First-principles data

According to r2SCAN with HSE06 band edges, AlGaN2(000-1) covered by NiB (remark: this method failed its lab check) has a Schottky barrier Φn of 1.52 eV and a Schottky barrier Φp of 2.66 eV.